DFT results

With AM05, we obtain for Cd2Zn2S3Te (Pm, No. 6) (remark: doubtful: it includes the strain energy of another functional's geometry) a heat of formation of -0.56 eV atom⁻¹.
With r2SCAN+D3(BJ)-ATM+SOC, we obtain for a neutral tellurium-on-sulfur antisite (Te_S) (site 3 of 6) in TaW3S6Te2 (P3m1, No. 156) (calculated in a cell of 36 atoms) a density of electronic states g(E) within roughly 0.4 eV on either side of the Fermi level of 0.215 states/eV per atom.
With PBE, we obtain for Sn2TiSiO8 (Immm, No. 71) a longitudinal acoustic velocity (polycrystalline average) of 7.769 km/s, a polycrystalline transverse sound velocity of 4.297 km/s and a Debye temperature from elastic constants of 642.0 K.
With r2SCAN, we obtain for a neutral hydrogen interstitial (H_i) in RuAl2 (I4/mmm, No. 139) (calculated in a cell of 27 atoms) a maximum displacement of a host atom from its unrelaxed position of 0.199 Å.
With LDA, we obtain for In2GaAl2As5 (11-20) (R3m, No. 160) (film thickness 6.2 Å) (remark: doubtful: it includes the strain energy of another functional's geometry) a surface formation energy of 0.79 J/m^2.
Calculations on a neutral magnesium-site vacancy (V_Mg) in MgCoO2 (Pc, No. 7) (calculated in a cell of 32 atoms) with PBEsol yield a mean outward NN displacement Δr around the defect of 0.237 Å and a maximum displacement of a host atom from its unrelaxed position of 0.436 Å.
Calculations on the (001) surface of NaLuO2 (I41/amd) (10.1 Å film) with PW91 yield an electron affinity of 1.52 eV.
Calculations on a nanosheet of HfSn2S6 with AM05 yield an electron affinity of 5.81 eV.
With rev-vdW-DF2, we obtain for Sc3In2N5 (C2/m, No. 12) (remark: doubtful: it includes the strain energy of another functional's geometry) a heat of formation of -1.22 eV atom⁻¹.
With PBEsol, we obtain for Si (001) (H-passivated thin film, t = 10.9 Å) a theoretical minimum vertical band gap of 1.083 eV. Experimentally, bulk Si (Fd-3m) has a smallest direct gap of 3.4 eV (300 K).
With rev-vdW-DF2, we obtain for L12 VIr3 (111) (film thickness 6.6 Å) a density of electronic states g(E) within roughly 0.2 eV on either side of the Fermi level of 1.024 states/eV per atom.
Calculations on a neutral antimony-on-bismuth antisite (Sb_Bi) (next to 3 Se and 3 Te) in a sheet of BiSbSeTe2 (calculated in a cell of 20 atoms) with PBEsol (remark: doubtful) yield an electron affinity of 4.98 eV.